Ni3Pb2Si3P6 [I-43m] / DFT (PBE) / net spin moment 0.1 μB per atom
TiNiSi2 [P4/mmm], -1.5% biaxial strain in the (001) plane / DFT-LDA / calculated band gap E$_{g}$ 0.0 eV